Simulation summary

[harmonic transition-state theory on RPBE//rev-vdW-DF2] decomposition of surface-bound H2O to surface-bound OH and H on Mo(321) with 2.7 coadsorbed CH2CHCH2 per nm², A = 1.11 nm² (remark: the layer rearranges into a higher form than its reference, and a lower one may exist): log10 of the forward rate constant in s⁻¹ (200 °C) = 10.8, log10 of the forward rate constant in s⁻¹ (300 °C) = 11.1, log10 of the forward rate constant in s⁻¹ (400 °C) = 11.3
[RPBE//rev-vdW-DF2] the reaction H2* + Cl* → HCl* + H* on Si-terminated NiSi2(111) precovered with 9.5 Cl per nm², 1.15 nm² cell (remark: not checked against measurements; the surface itself rearranges): reaction energy (each species adsorbed separately) = -0.53 eV
[B2GP-PLYP-D3(BJ)//ωB97X-D3(BJ)] gas-phase dissociative ionization e⁻ + ZrF2(NMe2) → ZrF2 + NMe2⁺ (rearranged) + 2 e⁻ (remark: not checked against measurements; a ground state's spin is unsure): thermochemical threshold energy at 0 K = 9.98 eV
[HSE06-D3//r²SCAN+rVV10] OH on clean amorphous Al2O3, molecularly adsorbed at 0.90 per nm² (remark: not checked against measurements; one small patch, and a learned potential made the glass; a bond of the surface opens): adsorption energy (negative if bound) = -1.96 eV
[r²SCAN] Si replacing Al near the interface of an amorphous Al2O3 layer on amorphous InGa3Zn2O8, 1.2 Å into the amorphous Al2O3 from interface 2, at a site bonded to 4 O, Fermi level at the VBM of amorphous InGa3Zn2O8, against Si and fcc Al (remark: one site in one model; not checked against measurements): formation energy (charge +1) = -1.76 eV
[a mean-field microkinetic model on r²SCAN+rVV10//rev-vdW-DF2 (worse than guessing on published processes)] thermal ALD of Ir on Ir(211) from Ir(C2H4)2(acac), then B2H6, doses: 10 Pa for 2 s then 100 Pa for 10 s, with 5 s purges, acac: acetylacetonate (remark: this model missed its lab check; every site acts as a step edge in the model; the model has no sink for the precursor's carbon, so any that stays limits growth; saturation is unsure, as dense layers rebuild the surface; no growth of Ir, with solid B favoured; that may be false, as this functional puts deposition too far uphill): net Ir growth per cycle (200 °C) = 0.00 atoms/nm², net Ir growth per cycle (300 °C) = 0.00 atoms/nm², net Ir growth per cycle (400 °C) = 0.00 atoms/nm²
[LAK on r²SCAN geometries] amorphous oxide with a metal composition of In:Ga:Zn = 3:2:1, O atom (bonded to 2 In and 2 Ga; 3.50 Å from the defect) at interstitial H (charge -1; as H on metal; nearest metals In at 1.8 Å, In at 1.9 Å, Zn at 3.0 Å, In at 3.2 Å and Ga at 3.2 Å) (remark: such values missed their lab check; a learned potential made the glass; usually not the lowest form at this charge; includes a lasting rearrangement of the glass): quadrupole coupling C_Q of ¹⁷O = 4.80 MHz
[r²SCAN] orthorhombic MoN in Pnma, vacancy-assisted bismuth migration, Mo-site substitution plus Mo vacancy, b < c < a cell convention, element-rich limits at the elemental phases or spontaneous vacancy onset, ignoring other compounds (remark: this method missed its lab check; the perfect host can distort, which makes this less sure; a structure wasn't relaxed in its final electronic state; diffusion in real samples may be far faster): activation energy of diffusion with equilibrium vacancies (Mo-rich) = 2.64 eV, activation energy of diffusion with equilibrium vacancies (N-rich) = 1.61 eV
[PBEsol on r²SCAN geometries] cubic Mo3Al in Pm-3n, silicon substitutional on aluminum (SiAl), chemical-potential range limited by precipitation of the pure elements or by vacancies forming spontaneously, without other compounds as competing phases (remark: not checked against measurements): solution energy (Mo-rich, Si from bulk Si) = -1.48 eV, solution energy (Al-rich, Si from bulk Si) = -0.53 eV
[RPBE on r²SCAN geometries] Nb2N in P-31m, Zn migration by the vacancy mechanism, on Nb's site, paired with a vacancy of Nb (remark: not checked against measurements): solute-vacancy binding energy (positive if they attract) = 0.15 eV
[HSE06] rutile GeO2 in P42/mnm, Hg on Ge's site, charge 0, spin 1, about D2h symmetry, nucleus: O with 2 Ge at 1.84 Å and 1 Hg at 2.06 Å, 2.06 Å from the atom with the most spin, mean of 2 alike: net p spin on the atom (in its PAW sphere) = 0.168 electrons
[r²SCAN on HSE06 geometries] w-AlN, complex of a silicon substitutional on aluminum and a zirconium substitutional on aluminum (SiAl–ZrAl), charge 0, spin 1, about C1 symmetry, nucleus: Al with 4 N at 1.89 to 1.94 Å, 2.8 Å from the atom with the most spin: quadrupole coupling eQVzz/h of ²⁷Al = 3.70 MHz, net spin on the atom (in its Voronoi cell) = 0.127 electrons